DFT results

Within r2SCAN ΔSCF on r2SCAN+rVV10 geometries, a surface Cu atom (bonded to 9 Cu, and to Sn of the adsorbate; level with the adsorbate-free surface's top heavy atom; one of 3 alike) beside reacted SnH4 (split into H2Sn (on Cu) and 2 × H (on Cu)) on pristine Cu(111) (θ = 1.14 nm⁻²) (remark: its lab check passed, but had no case like this; other products may be lower) is found to have a Cu 2p3/2 binding energy (referenced to the Fermi level, calibrated to one measured line) of 932.82 eV, a Cu 2p3/2 binding energy shift relative to the substrate peak of 0.02 eV, an initial-state contribution to the Cu 2p3/2 core-level shift relative to the substrate peak of -0.01 eV and a Cu 2p3/2 final-state shift vs. the substrate line of 0.03 eV.